Simulation summary

crystal & symmetry & system & method & electron affinity χ [eV] \\
\hline
WAlN$_2$(11-20) surface & No. 156 & 6.0-Å-thick slab & MS-PBEl & 3.54 \\